r2SCAN+rVV10 predicts that tricarbonyl(trimethylenemethane)ruthenium adsorbed on a full inhibitor layer of 1,3-dimethylimidazol-2-ylidene (bound by IMe → C5H7N2* + ½ H2; 3.4 per nm²) on TiN (100), bare (1.78 nm² cell) (remark: not checked against measurements; its electronic state is in doubt) has a molecular adsorption energy, E(surface + molecule) − E(surface) − E(molecule) of -0.72 eV. transition-state theory on r2SCAN+rVV10 gives H2 adsorbed on a full inhibitor layer of aniline (bound by aniline → C6H6N* + ½ H2; 2.7 per nm²) on bare W(110) (1.48 nm² cell, gas at 10 Pa) (remark: this method missed its lab check on layers' densities and losses) a log10(θ) at adsorption-desorption equilibrium for the intact molecule, 250 °C, reactions ignored of -7.5. transition-state theory on optB88-vdW//r2SCAN+rVV10 predicts that the reaction [C4H9S]* + Ru(tmm)(CO)3 → [C4H9S]Ru(tmm)(CO)2* + CO (Ru(tmm)(CO)3 = tricarbonyl(trimethylenemethane)ruthenium) at a full inhibitor layer of butanethiol (bound by BuSH → C4H9S* + H*; 4.4 per nm²), less one molecule per cell, on bare NiSi(010), in the setting Pnma, whose b is the shortest axis (1.13 nm² cell, gas at 10 Pa) (remark: not checked against measurements; a spectator ligand has slipped on or left its metal; from a constrained structure, not a true saddle; the products lie above the transition state; the reference layer relaxed to a lower form; the slab has a lower form; with estimated vibrations) has a log k (base 10, k in s⁻¹) for the surface reaction from the adsorbed state at 250 °C of -10.4. r2SCAN+rVV10 predicts that the reaction MoCl5 → MoCl4(Cl)* + Cl* (in which the surface's Si-Cl bond parts, with what it took from the surface in brackets) on β-Si3N4(0001) with 6.0 Cl and 6.0 NH per nm² (1.50 nm² cell) has a Bader charge on the reacting Si atom in the transition state of 3.00 e and a Bader charge on the reacting Mo atom in the transition state of 2.11 e. HSE06-D3(BJ)//r2SCAN+rVV10 predicts that (cyclopentadienyl)tris(dimethylamido)hafnium adsorbed on a full inhibitor layer of 1,2,4-triazole (bound by triazole + OH* → C2H2N3* + H2O; 4.2 per nm²), less one molecule per cell, on a-HfO₂ (6.7 OH/nm²) (1.19 nm² cell) (remark: not checked against measurements; one patch of a glass that a learned potential made) has a molecular adsorption energy, E(surface + molecule) − E(surface) − E(molecule) of -1.13 eV. transition-state theory on HSE06-D3(BJ)//r2SCAN+rVV10 gives the reaction [C6H5N]H* + MoO2(acac)2 → [C6H5N]MoO2(acac)* + Hacac (MoO2(acac)2 = bis(acetylacetonato)dioxomolybdenum) at a full inhibitor layer of aniline (bound by aniline + OH* → C6H6N* + H2O; 4.5 per nm²), less one molecule per cell, on amorphous Al2O3 with 7.2 OH per nm² (1.11 nm² cell, gas at 10 Pa) (remark: not checked against measurements; one patch of a glass that a learned potential made; the slab has a lower form; with estimated vibrations) a log10(k_−1/s⁻¹) for the reverse step at 250 °C of -3.2 and a lg of the reactive collision probability at the surface at 250 °C of -16.7. optB88-vdW//r2SCAN+rVV10 gives the reaction N-H* + HfCp(NMe2)3 → N-Hf(C5H5)(NMe2)2* + HNMe2 (HfCp(NMe2)3 = (cyclopentadienyl)tris(dimethylamido)hafnium) on Si(100)-(2×1):NH₂,H (one pair per dimer, NH₂ confined to one side of the dimer row) (1.18 nm² cell) (remark: not checked against measurements) an adsorbed-product state energy with respect to the isolated reactants of -0.93 eV, a ΔE_rxn (separated reactants → separated products) of -0.74 eV and a reaction energy for desorption of the gaseous product of 0.19 eV. transition-state theory on r2SCAN+rVV10 predicts that MoCl5 adsorbed on a full inhibitor layer of butanethiol (bound by BuSH + OH* → C4H9S* + H2O; 5.8 per nm²), less one molecule per cell, on (0001)-oriented hexagonal La₂O₃ with a hydroxyl-terminated surface carrying 10.0 OH sites per nm² (1.20 nm² cell, gas at 10 Pa) (remark: not checked against measurements; the slab has a lower form; the surface has many forms, and lower ones may exist; with estimated vibrations) has a log10(θ) at adsorption-desorption equilibrium for the intact molecule, 400 °C, reactions ignored of -7.3. transition-state theory on rev-vdW-DF2//r2SCAN+rVV10 gives H2O adsorbed on a full inhibitor layer of CF3COOH (bound by CF3COOH + OH* → C2O2F3* + H2O; 3.4 per nm²) on a-SiO₂ (4.1 OH/nm²) (1.45 nm² cell, gas at 10 Pa) (remark: r2SCAN+rVV10 missed its lab check on layers' densities and losses; one patch of a glass that a learned potential made; the slab has a lower form) a log10(θ) at adsorption-desorption equilibrium for the intact molecule, 250 °C, reactions ignored of -6.8. transition-state theory on optB88-vdW//r2SCAN+rVV10 predicts that tricarbonyl(trimethylenemethane)ruthenium adsorbed on a full inhibitor layer of (tert-butyl)(dimethylamino)dimethylsilane (bound by SiMe2(tBu)(NMe2) → SiC8H20N* + ½ H2; 1.9 per nm²), less one molecule per cell, on clean ruthenium (0001) surface (1.57 nm² cell, gas at 10 Pa) (remark: not checked against measurements; with estimated vibrations) has a log10(θ) at adsorption-desorption equilibrium for the intact molecule, 250 °C, reactions ignored of 0.0. rev-vdW-DF2//r2SCAN+rVV10 gives the reaction Rh(acac)3 → C15H20O6Rh* + H* (by C-H scission; Rh(acac)3 = tris(acetylacetonato)rhodium) on clean copper (111) surface (1.48 nm² cell) (remark: r2SCAN+rVV10 missed its lab check on barriers) a ΔETS (vs. separated reactants) of 0.39 eV. transition-state theory on r2SCAN+rVV10 predicts that the reaction Mo(cht)(CO)3 → Mo(cht)(CO)2* + CO (Mo(cht)(CO)3 = tricarbonyl(cycloheptatriene)molybdenum) on hydroxylated m-ZrO₂(1̄11) surface (4.5 bridging OH/nm²) (1.33 nm² cell, gas at 10 Pa) (remark: this method missed its lab check on sticking probabilities; a lower, reacted state exists; includes a rearrangement of the surface; the saddle may be that of another motion; with estimated vibrations) has an Arrhenius Ea of the reaction from the adsorbed state at 250 °C of 1.92 eV, a log10 of the frequency factor for reaction of the adsorbed molecule in s⁻¹ at 250 °C of 12.7 and a log k (base 10, k in s⁻¹) for the surface reaction from the adsorbed state at 250 °C of -5.8. r2SCAN+rVV10 gives the reaction Ru(C6H6)(chd) → Ru(C6H6)* + chd* (Ru(C6H6)(chd) = (benzene)(1,3-cyclohexadiene)ruthenium) on clean C54-TiSi₂(001) (1.57 nm² cell) (remark: this method missed its lab check on barriers; from a constrained structure, not a true saddle; the adsorbed molecule has a nearly broken bond; the slab has a lower form) an activation energy from the adsorbed state of 0.96 eV. optB88-vdW//r2SCAN+rVV10 predicts that tricarbonyl(trimethylenemethane)ruthenium adsorbed on (2×1) oxygen-covered Mo(110) surface (½ ML in threefold sites) (1.12 nm² cell) (remark: not checked against measurements; a lower, reacted state exists) has a molecular adsorption energy, E(surface + molecule) − E(surface) − E(molecule) of -0.71 eV. transition-state theory on r2SCAN+rVV10 predicts that the reaction O-H* + Ru(dmbd)(CO)3 → O-Ru(CO)3(dmbd·H)* (Ru(dmbd)(CO)3 = tricarbonyl(2,3-dimethylbutadiene)ruthenium) on hydroxylated rutile SnO2(110), with 4.7 terminal OH and 4.7 bridging OH per nm² (1.29 nm² cell, gas at 10 Pa) (remark: this method missed its lab check on sticking probabilities; other bonds change too; sensitive to the slab's thickness; the product can fall back, so it assumes a further step that takes 1 s; the saddle may be that of another motion; with estimated vibrations) has a log₁₀ of the net reaction rate per surface site (s⁻¹) at 150 °C, side reactions ignored of -10.6, a log₁₀ of the net reaction rate per surface site (s⁻¹) at 250 °C, side reactions ignored of -11.4, a log₁₀ of the net reaction rate per surface site (s⁻¹) at 350 °C, side reactions ignored of -12.0 and a log₁₀ of the net reaction rate per surface site (s⁻¹) at 450 °C, side reactions ignored of -12.4. transition-state theory on optB88-vdW//r2SCAN+rVV10 gives MoCl5 adsorbed on a full inhibitor layer of (dimethylamino)trimethylsilane (bound by SiMe3(NMe2) → SiC5H14N* + ½ H2; 2.0 per nm²), less one molecule per cell, on bare Rh(111) (0.99 nm² cell, gas at 10 Pa) (remark: not checked against measurements; its electronic state is in doubt; r2SCAN+rVV10's magnetism here may be an artefact; with estimated vibrations) a log10(θ) at adsorption-desorption equilibrium for the intact molecule, 400 °C, reactions ignored of 0.0.